Calculated properties

LC-ωPBE-D3(BJ)/SMD//B3LYP-D4 gives the Si(OH)₃-CF₃ cluster (modelling a low-k film, as deposited or after a plasma) undergoing Si-C bond cleavage by HF₂⁻ in water (microsolvated by 3 extra waters, 1 mol/L etchant, associative route) (remark: this method missed its lab check; the change with temperature is unreliable) a log10 of the Eyring rate constant per bond (s⁻¹) at 80 °C and 1 M etchant of 0.9. r2SCAN-D4//ωB97X-D3(BJ) gives the gas-phase protolysis Sn(CH3)3Cl + HCl → Sn(CH3)2Cl2 + CH4 (remark: the same calculation in ωB97M-V missed its lab check on activation energies) an activation enthalpy at 298 K relative to the separated reactants on the singlet surface of 58.3 kJ mol⁻¹. binary-encounter-Bethe (BEB) theory on Hartree-Fock orbitals with an ωB97M-V threshold gives gaseous GeCl3(OSiMe3) (name: trichloro(trimethylsiloxy)germane) (remark: this method missed its lab check) a maximum total electron ionization cross section σ_max of 24.0 Å². DD-PBE0 on HSE06 geometries predicts that Au on Si's site next to In on Si's site in diamond cubic Si (Fd-3m) (charge -1, spin 1/2, about Cs symmetry, nucleus: Si with 3 Si at 2.32 to 2.35 Å and 1 Au at 2.35 Å, 4.13 Å from the atom with the most spin) (remark: rough, as it's sensitive to the k-mesh; the isotropic part lacks core polarization) has an isotropic part of the ²⁹Si hyperfine tensor of 18.9 MHz and an anisotropic part b of the silicon-29 hyperfine interaction (where A∥ = a + 2b) of 0.86 MHz. harmonic transition-state theory on r2SCAN+rVV10//rev-vdW-DF2 gives the reaction SiH3CH3* → SiH2CH3* + H* on Si-terminated CoSi2(111) precovered with 0.7 iPr-dad per nm² (1.49 nm² cell, iPr-dad: 1,4-diisopropyl-1,4-diazabutadiene) (remark: the same calculation in rev-vdW-DF2 missed its lab check on clean surfaces' barriers; any barrier to entering the layer is left out; DFT didn't follow the whole path; an earlier saddle may be higher) a log10 of the reactive sticking probability at 300 °C, assuming no blocking by the layer of 0.0. r2SCAN+rVV10 predicts that the band of the O-H stretch of OH bonded to Hf and Si (one mode per cell) at the reacting site after the step O-Hf(NEtMe)(OH)2* + H2O → O-Hf(OH)3* + HNEtMe (earlier: Hf(NEtMe)4 binds at O-H and loses NEtMe as HNEtMe, then H2O replaces the grafted group's NEtMe with OH, releasing HNEtMe (twice)) on low-cristobalite SiO₂(101) (single-silanol coverage: 4.9 nm⁻²) (slab model with a cell area of 1.6 nm²) (remark: the product may have lower forms) has a mean bond distance of the stretching bonds of 0.969 Å and an interatomic force constant along the bond axis, from the Cartesian Hessian of 46.3 eV/Å². r2SCAN + one-dimensional multiphonon theory with HSE06 coupling predicts that a B antisite on the N site (BN) in hexagonal BN (μ_tot(q = -1) = 1 μB, μ_tot(q = -2) = 0 μB) (remark: one vibration describes it poorly; the repulsion is overstated; such values missed their lab check badly, and real capture can be far faster) has a direct multiphonon electron capture cross-section at 300 K, charge state -1 of 2.6e-19 cm². DFT (r2SCAN) predicts that vacancy-mediated migration of Ti in Ru₂Al₃ (#139) (substitutional on the Al site, paired with an Al vacancy, chemical potentials limited by the elemental phases or spontaneous vacancy formation, competing compounds neglected) (remark: this method missed its lab check; a lower, disordered structure isn't counted; an upper bound; diffusion in real samples may be far faster) has an activation energy for diffusion including vacancy formation in the ruthenium-rich limit of 3.06 eV and an activation energy for diffusion including vacancy formation in the aluminum-rich limit of 4.34 eV. optB88-vdW//rev-vdW-DF2 gives bond scission in SiH₃CH₃* yielding SiH₂CH₃* + H* on hexagonal MoSi₂(101̄1) terminated by Si atoms (remark: the same calculation in rev-vdW-DF2 missed its lab check) an Ea from the adsorbed reactant of 0.59 eV and a transition-state energy relative to the gas-phase reactant of 0.19 eV. DFT (r2SCAN) predicts that an O atom (bonded to 2 Ga and 2 Zn; 3.89 Å from the defect) at an O vacancy with one H 2.0 Å away (charge -1; as H on metal; the missing O was bonded to 3 Ga; the metals nearest to the vacant site are Ga at 1.2 Å, Ga at 1.5 Å, Ga at 2.9 Å, Ga at 3.3 Å and Ga at 3.5 Å) in amorphous Ga-Zn oxide (Ga:Zn = 5:1) (remark: not checked against measurements; a learned potential made the glass; metals trap two of the electrons; includes a lasting rearrangement of the glass; without the cell's charged background, about 0.2 eV higher per unit of positive charge; with the core hole its sign may differ) has an O 1s binding energy shift without final-state effects, relative to the O average in the defect-free film of -0.58 eV and an initial-state ΔBE(O 1s) vs. the same atom without the defect of -0.13 eV. r2SCAN+rVV10 predicts that a C atom (bonded to 3 H and C; 0.5 Å above the adsorbate-free surface's top heavy atom) of intact adsorbed AlEt3 on amorphous HfO₂ surface with F at an areal density of 6.7 atoms/nm² (surface concentration Γ = 0.84 nm⁻²) (remark: one small patch, and a learned potential made the glass; the surface is metastable, as it has a lower form) has a d(C–H) of 1.09 Å and an internuclear distance of the carbon-carbon bond of 1.54 Å. TASK on r2SCAN geometries predicts that heavily Mn-doped 4H-SiC (P6_3mc) with 6.25% substitution on the C sublattice (3.0×10²¹ cm⁻³) (periodic array of neutral dopants, hexagonal site beside 4 Si, at the undoped r2SCAN lattice, site symmetry m, no SOC) (remark: not checked against measurements; another form is close in energy, and other methods may prefer it) has a calculated mean energy of the fourth-lowest minority-spin impurity band in the gap (above the valence band edge) of 2.03 eV, a calculated bottom of the fourth-lowest minority-spin impurity band in the gap (above the valence band edge) of 1.58 eV, a calculated top of the fourth-lowest minority-spin impurity band in the gap (above the valence band edge) of 2.25 eV, a filling of the fourth-lowest minority-spin impurity band in the gap of 100 %, a share on Mn of the fourth-lowest minority-spin impurity band in the gap of 76 % and a share on Mn's neighbors of the fourth-lowest minority-spin impurity band in the gap of 9.0 %. harmonic transition-state theory on r2SCAN+rVV10//rev-vdW-DF2 gives the reaction Ni(tmeda)Cl2* + SiH3* → Ni(tmeda)Cl* + SiH3Cl* on Ni/Si-terminated NiSi(010) (axes b < a < c) (tmeda: tetramethylethylenediamine) (remark: the same calculation in rev-vdW-DF2 missed its lab check on barriers; a pose with a barely broken bond is lower; the path may rise further; only an estimate, as no saddle converged) a log₁₀(k1/s⁻¹), forward step, per site with θ = 1 for each adsorbed reactant, T = 200 °C of 8.8, a log₁₀(k1/s⁻¹), forward step, per site with θ = 1 for each adsorbed reactant, T = 300 °C of 9.4 and a log₁₀(k1/s⁻¹), forward step, per site with θ = 1 for each adsorbed reactant, T = 400 °C of 9.8. rev-vdW-DF2 gives the transition state for diffusion of H into the Rh(100) surface (the most weakly bound atom of an adsorbed layer of 10.4 H atoms/nm² (6 per cell), with the others left on the surface, between its most stable site up to 2.15 Å deep and that 2.15 to 4.3 Å deep) (remark: the saddle leads to a state with another adatom moved) a perpendicular height of hydrogen measured from the outermost atoms of the clean surface of -2.45 Å, a shortest H–Rh distance of 1.68 Å, a shortest distance from this hydrogen atom to another hydrogen atom of the layer of 3.94 Å and a QTAIM charge of H of -0.10 e. RPBE//r2SCAN+rVV10 gives F-covered Ag(100) at a coverage of 12.0 F atoms/nm², starting from the clean surface (in-plane supercell area: 1.33 nm2) (remark: a rebuilt layer, which a real surface needn't reach; r2SCAN+rVV10 missed its lab check on level shifts) a surface work function of 5.58 eV and a work function shift with respect to the unmodified surface of 1.54 eV. LAK with a full core hole on r2SCAN geometries gives an O atom (neighbours Ga at 1.83 Å (which has 4 O), Ga at 1.89 Å (5 O), Ga at 2.14 Å (5 O); 1.59 Å from the defect) at an O vacancy (charge +2; the missing O was bonded to 3 Ga; nearest metals Ga at 1.4 Å, Ga at 2.0 Å, Ga at 2.3 Å, Ga at 2.7 Å and Ga at 3.3 Å) in a-Ga₂O₃ (convolved with a 1 eV broadening function, energies calibrated on the observed peak of ZnO) (remark: such values missed their lab check; a learned potential made the glass) an O K-edge absorption onset at a cross section of 0.25 Mb of 531.99 eV, a centroid energy of the O K-edge absorption spectrum between 528 and 548 eV of 538.89 eV, an energy of the 1st of 4 peaks in the oxygen K-edge X-ray absorption spectrum of 533.4 eV, a photon energy of O K-edge absorption peak 2 of 4 of 536.4 eV, a hν at O K-edge XAS peak 3 of 4 of 539.1 eV and an energy position of peak 4 of 4 in the O K-edge X-ray absorption near-edge structure of 541.3 eV.